Computed values

Calculations on a surface Ru atom (bonded to H and 9 Ru; level with the adsorbate-free surface's top heavy atom; one of 2 alike) beside the adsorbed product of the step EtSH → SEt* + H* (EtSH dissociates at a bond to H) on clean Ru(0001) (coverage 0.99 per nm²) with r2SCAN on r2SCAN+rVV10 geometries (remark: the product may have lower forms) yield an atoms-in-molecules (AIM) charge on Ru in the ground state of 0.01 e and a net Bader charge of the core-ionized ruthenium atom, core-hole charge included of -0.27 e.